First-principles data

r2SCAN run on Ga₂Ir₂La (P4/nmm, No. 129), (101) surface plane finished: adsorption energy of whole CH4 in r2SCAN = -0.17 eV
r2SCAN run on Zn₃B₂O₆ (P1̄, No. 2), (110) surface plane finished: surface energy = 0.5 J/m2
r2SCAN run on GaCoSc (Pnma, No. 62), (101) surface plane finished: work function = 3.5 eV
r2SCAN run on CoFe₂Mn (I4/mmm, No. 139) finished: formation energy = 0.0 eV/atom
r2SCAN run on Ir₂CoMo (Cmcm, No. 63) finished: formation energy = -0.2 eV/atom
r2SCAN run on MoWMgCuO₈ (P1̄, No. 2) finished: bulk modulus = 131 GPa
the study of a defect in DD-RSH-CAM (with r²SCAN's lattice and size correction) run on SnHf₇O₁₆ (P1, No. 1), O vacancy (V(O)) finished: defect's donor level by DD-RSH-CAM, below the conduction-band bottom = 2.79 eV, defect's deepest level by DD-RSH-CAM, from the nearer band edge = 2.79 eV
r²SCAN+rVV10 run on TeO₃ (R3̄c, No. 167) finished: bulk modulus = 118 GPa
r2SCAN run on Cs2KYH4F2 (I4/mmm) finished: density = 3.33 g/cm³, energy above competing phases = 30 meV/atom, cohesive energy = 3.21 eV/atom
r²SCAN+rVV10 run on Al₃Ir₄Li (I4/mmm, No. 139) finished: volume = 13 Å³/atom
r²SCAN+rVV10 run on InRbTeSe (R3m, No. 160) finished: formation energy = -0.9 eV/atom
r2SCAN run on pyrite-type PtO₂, (111) surface plane finished: work function = 6.8 eV